First-principles data

At the r2SCAN ΔSCF on r2SCAN+rVV10 geometries level, a surface Zr atom (bonded to 8 O; 1.9 Å below the adsorbate-free surface's top heavy atom) beside intact adsorbed HCOOH on monoclinic ZrO2(-111) hydroxylated to 4.5 bridged OH groups/nm² (θ = 0.75 nm⁻²) (remark: its lab check passed, but had no case like this; at best metastable, as a reacted form is lower; a bond of the surface opens; less sure for a transition metal in a compound) shows a Zr 3d5/2 binding energy shift relative to the substrate peak of 0.20 eV, a Zr 3d5/2 CLS in the initial-state approximation, relative to the substrate peak of 0.15 eV and a final-state relaxation term in BE(Zr 3d5/2) − BE(substrate Zr 3d5/2) of 0.05 eV.
According to r2SCAN ΔSCF on r2SCAN+rVV10 geometries, a Zr atom (in C6H20HfN3O3Zr; bonded to 2 O and 3 N) of the adsorbed product of the step Hf-O-H* + Zr(NMe2)4 → Hf-O-Zr(NMe2)3* + HNMe2 (earlier: HfCl4 binds at O-H and loses Cl as HCl, then H2O replaces the grafted group's Cl with OH, releasing HCl (three times)) on SiO2(101) (α-cristobalite, single SiOH: 4.9 nm⁻²) (θ = 0.61 nm⁻²) (remark: not checked against measurements; the product may have lower forms; less sure for a transition metal in a compound) has a core-level Zr 3d5/2 binding-energy shift (relative to Zr bonded to 4 N in gaseous Zr(NMe2)4) of 0.70 eV, an initial-state part of the Zr 3d5/2 shift (relative to Zr bonded to 4 N in gaseous Zr(NMe2)4) of 1.14 eV and a final-state (screening) part of the Zr 3d5/2 shift (relative to Zr bonded to 4 N in gaseous Zr(NMe2)4) of -0.44 eV.